Simulation summary

Cs2PdH2 (Pnnm); PBEsol (remark: without LO-TO splitting); highest-frequency Γ mode without LO–TO splitting 1758 1/cm
orthorhombic Sn2Pb3S5 (No. 71); HSE06; theoretical maximum bandgap in the neighbourhood of the Fermi energy 0.331 eV; theoretical energy gap between occupied and unoccupied states 0.331 eV
tetragonal SnInAu4Sb2 (No. 139); HISS; DOS within ~0.4 eV of EF 0.393 states/eV per atom
hexagonal ZnCu3Mg2 (No. 194), neutral Mg_{Zn}, supercell of 36 atoms; r2SCAN+D4; DOS within ~0.4 eV of EF 0.325 states/eV per atom
Ga2Mo2Hf, slab model of the (100) surface, approximately 10 Å thick, indexed in the ordered unit cell, with Sn on the outermost Ga sites; PBEsol; DOS within ~0.2 eV of EF 0.762 states/eV per atom
tetragonal Au4MnHf (101) surface (No. 123), 9.6 Å thick; PBEsol; DOS within ~0.2 eV of EF 0.577 states/eV per atom; degree of spin polarisation around EF -18.30 %; largest on-site spin moment 4.071 μ_B
tetragonal Zn2SiO4 (No. 121); HSE12; theoretical VBM–CBM gap 5.1 eV; vs measured: Zn2SiO4 (willemite, R-3): band gap = 5.4 eV
rhombohedral PbLa2I2 (No. 166), neutral V_{Pb}, supercell of 35 atoms; r2SCAN+D3(BJ); theoretical maximum bandgap in the neighbourhood of the Fermi energy 0.359 eV; theoretical energy gap between occupied and unoccupied states 0.000 eV
monoclinic Ti3Hf2Ge4 (010) surface (No. 14), 6.8 Å thick; r2SCAN; γ_surf 2.2 J/m2
Nb2PtS6, neutral V_{S} (site 1 of 3) in a sheet, relative to the pure elements, supercell of 27 atoms; PBEsol; ΔEf 2.6 eV
Cs2CaCd2O4 (C2/m), Se substituting for O (6-fold site), 1 in 12; HSE06; theoretical maximum bandgap in the neighbourhood of the Fermi energy 2.441 eV; theoretical energy gap between occupied and unoccupied states 2.441 eV
TaPd6Te (P4/mmm), neutral Pd-on-Te antisite, 32-atom cell; r2SCAN; avg. 1NN radial relaxation around the defect (+ outward, − inward) -0.041 angstrom; maximum host-atom displacement Δr_max 0.060 angstrom
tetragonal ordered Mo0.5W0.5Pt3Cu2 (No. 139); LDA (remark: doubtful: it includes the strain energy of another functional's geometry); E_mix (ref. MoPt3Cu2 and WPt3Cu2, both P4/mmm) -2.004 meV/atom
triclinic ordered MoS0.25Se0.75Te (No. 1), neutral Se_{Te} (site 1 of 4), relative to the pure elements, supercell of 24 atoms; SCAN+rVV10 (remark: doubtful: it includes the strain energy of another functional's geometry); ΔEf -0.6 eV
orthorhombic Au4Ni3La2 (No. 69); MACE-MPA-0 (machine-learned potential); average volume per atom 19 Å³ per atom
Zr4InN (P2/m), neutral Zr interstitial, 24-atom cell; r2SCAN+rVV10 (remark: doubtful: the average over energy may be far from the value at the Fermi level itself, and can even change the other way); DOS within ~0.4 eV of EF 0.701 states/eV per atom
tetragonal AlZn2Cu5 (100) surface (No. 139), 7.4 Å thick; HSE06 (remark: doubtful: it includes the strain energy of another functional's geometry); γ_surf 1.4 J/m2
AuCoO2 (R-3m); PET-OMat-S (machine-learned potential); average volume per atom 11 Å³ per atom
triclinic ordered CuTe0.125Se0.375S0.5 (No. 1); r2SCAN; DOS within ~0.4 eV of EF 0.207 states/eV per atom
cubic ZnRu2W (110) surface (No. 225), 8.6 Å thick; r2SCAN; mean NN distance 2.529 angstrom; film thickness (nucleus to nucleus) 7.135 angstrom; closest atom–atom distance 2.494 angstrom
monoclinic Y5Se5S2 (No. 12), P_{S}, 1 in every 6 substituted; HSE12; DOS within ~0.4 eV of EF 0.107 states/eV per atom
monoclinic Zn2Ba2PAsO (010) surface (No. 8), 10.1 Å thick; PBEsol; ionization energy 3.8 eV
AgNbHf, slab model of the (100) surface, ~8 Å thick, outermost Ag replaced by Cu; PBEsol; work function Φ 3.7 eV
monoclinic IrSiTe (No. 14); LAK (remark: doubtful: it includes the strain energy of another functional's geometry); enthalpy of formation -0.5 eV/atom